DFT results

sodium platinum iodide Na₂PtI₆ (R3̄), 2D slab, 1 monolayer
functional: r2SCAN+D3(BJ)
formation energy per atom: -0.93 eV per atom

CoNi3GeSi3 (R3), Sn substituting for Ge, 1 in 4
functional: DFT (r2SCAN)
lattice constant a: 6.358 angstrom
lattice parameter c: 7.890 angstrom
average nearest-neighbor distance at the 13-coordinate dopant site: 2.666 angstrom
lattice volume change on a per-atom basis: 2.009 %